RhZr₂Hf in No. 123 by PBEsol+DMFT → largest lasting moment of a d shell in the paramagnet 0.073 μB, largest instantaneous moment of a d shell 1.226 μB, mass enhancement of the quasiparticles 1.024
Ta2IrCo3 in R-3m by PBEsol+DMFT → largest lasting moment of a d shell in the paramagnet 0.414 μB, largest instantaneous moment of a d shell 1.518 μB, mass enhancement of the quasiparticles 1.486
AlFe₂Si in No. 123 by PBEsol+DMFT → largest lasting moment of a d shell in the paramagnet 0.222 μB, largest instantaneous moment of a d shell 1.594 μB, mass enhancement of the quasiparticles 1.373
WTi in Fd-3m by PBEsol+DMFT → largest lasting moment of a d shell in the paramagnet 0.260 μB, largest instantaneous moment of a d shell 1.634 μB, mass enhancement of the quasiparticles 1.164
Al₃GaNb₂ in No. 166, at 9 gigapascals by PBEsol+DMFT → largest lasting moment of a d shell in the paramagnet 0.112 μB, largest instantaneous moment of a d shell 1.743 μB, mass enhancement of the quasiparticles 1.089
WMoSi₂C₄ in No. 156 by PBEsol+DMFT → largest lasting moment of a d shell in the paramagnet 0.165 μB, largest instantaneous moment of a d shell 1.748 μB, mass enhancement of the quasiparticles 1.077
SrRu2S4O2 in C2, -2% biaxial strain in the (001) plane by PBEsol+DMFT → largest lasting moment of a d shell in the paramagnet 0.290 μB, largest instantaneous moment of a d shell 1.658 μB, mass enhancement of the quasiparticles 1.222
Ti2NiAg in P4/mmm by PBEsol+DMFT → largest lasting moment of a d shell in the paramagnet 0.299 μB, largest instantaneous moment of a d shell 1.690 μB, mass enhancement of the quasiparticles 1.325
L12 Ni₃Ge in No. 221, uniaxially strained by -0.8% along [111] by PBEsol+DMFT → largest lasting moment of a d shell in the paramagnet 0.084 μB, largest instantaneous moment of a d shell 1.004 μB, mass enhancement of the quasiparticles 1.545
BaRuAs in P4/nmm, -1% biaxial strain in the (001) plane by PBEsol+DMFT → largest lasting moment of a d shell in the paramagnet 0.084 μB, largest instantaneous moment of a d shell 1.451 μB, mass enhancement of the quasiparticles 1.068
VCdO₃ in No. 63 by PBEsol+DMFT → largest lasting moment of a d shell in the paramagnet 1.011 μB, largest instantaneous moment of a d shell 1.590 μB
NiVAs in No. 189 by PBEsol+DMFT → largest lasting moment of a d shell in the paramagnet 0.884 μB, largest instantaneous moment of a d shell 2.117 μB, mass enhancement of the quasiparticles 1.780
AlInMn in No. 131 by PBEsol+DMFT (remark: not the ground state) → largest lasting moment of a d shell in the paramagnet 1.789 μB, largest instantaneous moment of a d shell 2.545 μB, mass enhancement of the quasiparticles 4.055
zinc metavanadate (ZnV₂O₆) in No. 5, +0.75% (100) biaxial strain by PBEsol+DMFT → largest lasting moment of a d shell in the paramagnet 0.037 μB, largest instantaneous moment of a d shell 1.468 μB
ZnNiPtSc in No. 22 by PBEsol+DMFT → largest lasting moment of a d shell in the paramagnet 0.041 μB, largest instantaneous moment of a d shell 0.979 μB, mass enhancement of the quasiparticles 1.096
Pt₄MoCr in No. 123 by PBEsol+DMFT → largest lasting moment of a d shell in the paramagnet 1.431 μB, largest instantaneous moment of a d shell 2.505 μB, mass enhancement of the quasiparticles 1.746